Simulation summary

AM05 predicts that Ge3Si11 [R3m] has an electron effective mass m* of 0.26 m_e. BEEF-vdW gives Fr3LaF6 [I4/m] an electron effective mass m* of 0.46 m_e. AM05 predicts that As1 B4 P3 [P-43m] has an electron effective mass m* of 0.38 m_e. r2SCAN+D3(BJ) predicts that Nb3 S10 V1 [Pm] (remark: doubtful) has an electron effective mass m* of 0.46 m_e. N12 gives Ag2 Se2 Sr1 [P-3m1] an electron effective mass m* of 0.09 m_e. LDA predicts that Mg4 O5 Zn1 [Immm] has an electron effective mass m* of 0.34 m_e. rev-vdW-DF2 gives Cs3AuI2 [I4/mmm] an electron effective mass m* of 0.55 m_e. HSE06 gives Ba1 F4 Ge1 [P4/mmm] an electron effective mass m* of 0.56 m_e. PBEsol predicts that Cd3SeSTe [C2221] has an electron effective mass m* of 0.06 m_e. PBEsol predicts that H1 Li1 Rb2 Te1 [P4/mmm] has an electron effective mass m* of 0.48 m_e. vdW-DF-C09 gives NaGaSe2 [R-3m] an electron effective mass m* of 0.31 m_e. LDA predicts that I3 Li7 O2 [I4/mmm] (remark: doubtful) has an electron effective mass m* of 0.89 m_e. LDA gives Ca1 I6 In2 Pb1 [R3] an electron effective mass m* of 0.77 m_e. TASK predicts that Ga5P4Sb [I-4m2] has an electron effective mass m* of 0.28 m_e. r²SCAN gives As1 In2 Li1 S2 [I-4m2] an electron effective mass m* of 0.14 m_e. r²SCAN gives Bi2 Ca5 O2 [P4/mmm] an electron effective mass m* of 0.21 m_e.